Computed values

Compound	Space group	Functional	Remark	Mixing enthalpy with respect to I$\bar{4}$2d CuSiP$_2$ and I$\bar{4}$2d CdSiP$_2$ [meV per atom]
CdCuSi$_2$P$_4$	#82	WC	doubtful: it includes the strain energy of another functional's geometry	32.22